{"formula": "PdCo3Sc4", "sg": "No. 123", "xc": "r2SCAN", "unscreened Drude plasma energy [eV]": 4.61, "lowest plasmon energy [eV]": 13.12, "solar absorptance at zero transmittance [%]": 48, "VLT (10 nm film) [%]": 31, "spectral width of the hyperbolic regime [eV]": 0.00, "average interband ε₂ between 800 and 2500 nm": 19}
{"formula": "Nb2Ta2C3", "sg": "No. 12", "xc": "r2SCAN", "unscreened Drude plasma energy [eV]": 4.27, "minimum Drude plasma frequency over polarization directions [eV]": 4.04, "lowest plasmon energy [eV]": 23.48, "solar absorptance at zero transmittance [%]": 45, "VLT (10 nm film) [%]": 21, "spectral width of the hyperbolic regime [eV]": 0.00}
{"formula": "CaAg5Sn2", "sg": "Immm", "xc": "r2SCAN", "unscreened Drude plasma energy [eV]": 5.28, "minimum Drude plasma frequency over polarization directions [eV]": 5.10, "lowest plasmon energy [eV]": 9.37, "plasmonic FOM (−Re ε/Im ε) at 633 nm": 0.57, "solar absorptance at zero transmittance [%]": 35, "VLT (10 nm film) [%]": 35}
{"formula": "Hf3NiAu2Zn3", "sg": "P-62m", "xc": "r2SCAN", "unscreened Drude plasma energy [eV]": 3.41, "minimum Drude plasma frequency over polarization directions [eV]": 1.86, "lowest plasmon energy [eV]": 14.73, "solar absorptance at zero transmittance [%]": 43, "VLT (10 nm film) [%]": 20, "spectral width of the hyperbolic regime [eV]": 0.00}